{"compound": "baddeleyite (O2Zr)", "system": "substitutional Ge impurity at the Zr site next to a substitutional Ge impurity at the Zr site, charge +1, spin 1/2, about Ci symmetry, nucleus: Ge with 5 O at 1.82 to 1.96 Å, part of the defect, 1.85 Å from the atom with the most spin, mean of 2 alike", "method": "PBEsol on HSE06 geometries", "atomic spin population (Voronoi partitioning) [electrons]": -0.007}
{"compound": "amorphous MgSiO3", "system": "reaction Mg-O + H2 → Mg-H + H-O of one molecule with one Mg-O bond, at one 2.02 Å bond picked for a low product, with the attacked Mg bonded to 5 O, and the leaving O to 1 Si and 2 Mg at angles of 91° and 137° to the bond, with the molecule beside it, before it reacts", "method": "r2SCAN+rVV10", "remark": "a learned potential made the glass; other bonds change too", "distance between the attacked Mg and the leaving O [Å]": 2.02, "Mg–H attack distance (target atom to the attacking atom of the molecule) [Å]": 2.34, "distance between the attacking H of the molecule and the transferred H [Å]": 0.75, "d(O_leaving–H_transferred) [Å]": 3.11}
{"compound": "formation of Nb(CH2)(CH3)2Cl2 and CH4 from Nb(CH3)3Cl2 and CH3 via gas-phase abstraction", "method": "r2SCAN-D4//ωB97X-D3(BJ)", "remark": "the same calculation in ωB97M-V missed its lab check on activation energies", "enthalpy of activation at 298 K (doublet pathway, from separated reactants) [kJ/mol]": 15.1}
{"compound": "4H-SiC", "space_group": "P63mc", "system": "As on Si's site next to Cl on C's site, 4H polytype, charge +1, spin 1/2, on the hexagonal site of C and the hexagonal site of Si, about Cs symmetry, nucleus: Si with 3 C at 1.83 Å and 1 Cl at 2.45 Å, with the most spin", "method": "r2SCAN on HSE06 geometries", "remark": "the isotropic part lacks core polarization", "²⁹Si isotropic hyperfine coupling constant [MHz]": -116, "silicon-29 dipolar hyperfine coupling constant (A∥ − A_iso)/2 [MHz]": -42.2}
{"compound": "interstitial oxygen near the interface between amorphous Al2O3 and bixbyite In2O3(001)", "system": "depth 2.7 Å in a-Al2O3 from interface 2, q = +2: 1 Al, 1 In and 1 O neighbours, q = -2: 2 Al and 2 In neighbours", "method": "HISS", "remark": "one site in one model; a metastable level in HSE06; the defect moves or rebonds away from this site; not converged with the cell's size; its depth differs with its charge; the same calculation in HSE06 missed its lab check", "0/-1 ionization level above the VBM of bixbyite In2O3 [eV]": 3.28}
{"compound": "baddeleyite-type HfO2", "system": "substitutional Ba impurity at the Hf site next to a substitutional N impurity at the O site, charge +2, spin 1/2, on the O site with 3 Hf at a mean 2.08 Å, about C1 symmetry, nucleus: Ba with 9 O at 2.32 to 3.16 Å and 1 N at 2.85 Å, part of the defect, 2.85 Å from the atom with the most spin", "method": "PBEsol on HSE06 geometries", "e²qQ/h of ¹³⁷Ba [MHz]": 163, "atomic spin population (Voronoi partitioning) [electrons]": 0.004}
{"compound": "tetrakis(dimethylamino)tin (TDMASn) adsorbed on the bare Ti(0001) surface", "system": "coverage 0.84 per nm², reacted: split into SnC2H6N (on Ti), C2H5N (on Ti), 3 × H (on Ti), C2H6N (on Ti) and C2H4N (on Ti), 3 Sn-N and 3 C-H bonds opened", "method": "r2SCAN+rVV10", "remark": "may include a change of the slab's magnetic state; the slab's magnetism is unchecked; the slab's magnetism is probably much exaggerated", "change in work function on adsorption (ΔΦ) [eV]": -1.26, "adsorbate magnetic moment, Hirshfeld spin analysis, magnitude [Bohr magnetons]": 0.37}
{"compound": "bare NiSi(010), in the setting Pnma, whose b is the shortest axis", "system": "surface Ni atom (bonded to H and 4 Si, and to Si of the adsorbate; 0.1 Å above the adsorbate-free surface's top heavy atom) beside intact adsorbed SiH2(NHtBu)2, coverage 0.44 per nm²", "method": "PBEsol ΔSCF on r2SCAN+rVV10 geometries", "remark": "its lab check passed, but had no case like this; the thin slab distorts; the surface is metastable, as it has a lower form; its calibration, in a metal, may not carry over", "BE(Ni 2p3/2) relative to the Fermi edge with single-line experimental calibration [eV]": 853.45}
{"compound": "amorphous Ga-Zn oxide (Ga:Zn = 2:1)", "system": "O atom (bonded to 2 Ga and 2 Zn; 3.29 Å from the defect) at an O vacancy holding two H (charge +2; as one H on metal and a hydroxyl; the missing O was bonded to 2 Ga and 2 Zn; nearest metals Ga at 1.7 Å, Ga at 2.3 Å, Zn at 2.4 Å, Zn at 2.5 Å and Ga at 3.5 Å)", "method": "HSE06 on r2SCAN geometries", "remark": "such values missed their lab check; a learned potential made the glass", "NQCC C_Q for ¹⁷O [MHz]": -2.49}
{"compound": "protonolysis channel of the gas-phase ScCl3 + CH3C(O)OH reaction leading to Sc(CH3C(O)O)Cl2 + HCl", "method": "PBE0-D3(BJ)//ωB97X-D3(BJ)", "remark": "the same calculation in ωB97M-V missed its lab check on transition metals' reaction enthalpies", "enthalpy change of the reaction at 298 K [kJ/mol]": -65.3}
{"compound": "antipolar Pbca phase of Hf0.5Zr0.5O2 with Be substituted on 3.12% of the cation sites and 1.56% of the O sites vacant for charge compensation", "system": "lattice-matched to the polar phase's (111) plane under -2% biaxial strain, own minimum-energy orientation, cation disorder from a single Zr16Hf15BeO63 SQS", "method": "r2SCAN meta-GGA", "remark": "not checked against measurements", "pseudocubic short-axis length [Å]": 4.999, "intermediate pseudocubic lattice parameter [Å]": 5.065, "maximum pseudocubic lattice parameter [Å]": 5.216}
{"compound": "NH2NH(ads) on Ir(211) at a preadsorbed hfac coverage of 1.6 nm⁻²", "system": "1.82 nm² cell, hfac: hexafluoroacetylacetonate", "method": "rev-vdW-DF2", "nearest surface Ir distance from adsorbate N [Å]": 1.95, "intra-adsorbate N–H bond length [Å]": 1.03, "internal N-N bond length of the adsorbate [Å]": 1.44}
{"compound": "hydroxylated wurtzite ZnO(10-10), with 3.0 terminal OH, 3.0 bridging OH and 3.0 H2O per nm²", "system": "reaction O-H* + AlCl3 → O-AlCl2* + HCl (first ligand exchange), 1.34 nm² cell", "method": "r2SCAN+rVV10", "remark": "not checked against measurements; other bonds change too", "ΔE_ads before reaction (negative if bound) [eV]": -2.71, "energy of reaction between isolated reactants and isolated products [eV]": -1.81, "energy change from separated reactants to products still adsorbed on the surface [eV]": -2.15, "energy required to desorb the gaseous product [eV]": 0.34}
{"compound": "HfC", "space_group": "Fm-3m", "system": "Os migration by the vacancy mechanism, on C's site, paired with a vacancy of C", "method": "r2SCAN meta-GGA", "remark": "not checked against measurements", "impurity–vacancy binding energy (positive if attractive) [eV]": 0.60}
{"compound": "the aqueous cleavage of the Ge-Si bond of GeH(SiH3)2-SiH3 (a cluster model of SiGe) by water (helped by NH3)", "system": "3 further explicit waters, etchant at 1 mol/L, direct path with no adduct", "method": "B3LYP-D4/C-PCM", "remark": "this method missed its lab check; ωB97M-V's barriers for Ge and SiGe are far above those from measured etch rates", "G(top) − G(bottom) at 25 °C for the two points that set the ωB97M-V barrier [kJ/mol]": 181.8}
{"compound": "α-cristobalite SiO2(101) surface with 4.9 single silanol groups/nm²", "system": "reaction Sn-O-H* + ZrCl4 → Sn-O-ZrCl3* + HCl (next cycle's ligand exchange; following O-H* + SnCl4 → O-SnCl3* + HCl and then O-SnCl3* + H2O → O-SnCl2(OH)* + HCl and then O-SnCl2(OH)* + H2O → O-SnCl(OH)2* + HCl and then O-SnCl(OH)2* + H2O → O-Sn(OH)3* + HCl; the grafted Sn is bonded to one O and one OH of the surface), lateral cell size 1.63 nm²", "method": "HSE06-D3(BJ)//r2SCAN+rVV10 with a ωB97M-V cluster correction", "remark": "r2SCAN+rVV10 missed its lab check on barriers; a lower path may exist; the starting surface has a lower form", "ΔE‡ relative to the adsorbed reactants [eV]": 1.02, "E(TS) − E(separated reactants) [eV]": -0.96, "reverse energy barrier from the product state before desorption [eV]": 0.05, "overall barrier height including desorption, max(Ej − Ei) over all states i and later states j [eV]": 1.40}